According to rev-vdW-DF2//r2SCAN+rVV10, the reaction MeSH → SMe* + H* (by S-H scission, with the H going to the surface's N; MeSH = methanethiol) on clean TiN(100) (supercell area of 1.16 nm²) (remark: not checked against measurements) has a ΔE_rxn (separated reactants → adsorbed products) of -0.60 eV.
According to r2SCAN+rVV10//rev-vdW-DF2, the reaction CH3CCH* → CH3CC* + H* on Al/Co-terminated CoAl(110) (remark: the same calculation in rev-vdW-DF2 missed its lab check; the slab's lower magnetic state isn't used) has an Ea from the adsorbed reactant of 1.08 eV and a transition-state energy relative to the gas-phase reactant of -2.24 eV.
At the scalar-relativistic LDA level, the Na + Br system (two neutral atoms in free space) (lowest potential curve found, separated-atom asymptote set to zero) (remark: not checked against measurements) shows a two-body interaction energy at 0.5 Å separation of 788.2 eV, a two-body interaction energy at 0.6 Å separation of 461.0 eV, a two-body interaction energy at 0.7 Å separation of 269.8 eV, a two-body interaction energy at 0.8 Å separation of 160.2 eV, a two-body interaction energy at 0.9 Å separation of 98.62 eV and a two-body interaction energy at 1 Å separation of 63.22 eV.
According to HSE06, a substitutional iridium impurity at the indium site in InP (total spin moment of 2 μB in the 0 charge state and 3 μB in the -1 charge state) (remark: the spin is unsure; such energies were too low in their lab check) has a vertical transition energy for radiative electron capture, initial charge state 0 of 0.15 eV, a vertical optical ionization energy, electron to the conduction band, initial charge state -1 of 0.49 eV, a vertical transition energy for radiative hole capture, initial charge state -1 of 0.86 eV and an optical ionization energy (vertical) for hole detrapping from charge 0 of 1.20 eV.
According to transition-state theory on optB88-vdW//r2SCAN+rVV10, Hf(NO3)4 adsorbed on amorphous MoO3 with 4.1 OH/nm² (model of the native oxide on Mo) (supercell area of 1.46 nm²) (remark: not checked against measurements; one patch of a glass that a learned potential made) has an Arrhenius Ea for molecular desorption at 250 °C of 1.26 eV, a log10 k_des (k_des in s⁻¹) for desorption of the intact molecule at 150 °C of 4.7, a log10 k_des (k_des in s⁻¹) for desorption of the intact molecule at 250 °C of 7.5, a log10 k_des (k_des in s⁻¹) for desorption of the intact molecule at 350 °C of 9.5 and a log10 k_des (k_des in s⁻¹) for desorption of the intact molecule at 450 °C of 10.9.
According to r2SCAN+rVV10, CoCp(CO)2 adsorbed on Si(100)-(2×1), with one H on each dimer atom (non-dissociative adsorption, θ = 0.85 nm⁻²) (remark: not checked against measurements) has an adsorption energy E_ads (negative = exothermic) of -0.43 eV.
At the PBEsol + Landauer transport level, the (131) twin boundary of C54-structured TiSi2 (with c the longest axis and a the shortest) (remark: the same calculation in r2SCAN missed its lab check on pure metals' clean boundaries) shows a specific resistance of 1.91 fΩ m², a mean reflection coefficient for electrons of 54.4 % and a Landauer conductance per unit cross-sectional area of 0.2843 ×10¹⁵ S/m².
At the ωB97M-V//ωB97X-D3(BJ) level, the electron-induced dipolar dissociation of gaseous Te(SH)2 into Te(SH)⁺ and SH⁻ (remark: not checked against measurements; a ground state's spin is unsure) shows a thermodynamic threshold energy at 0 K of 8.43 eV.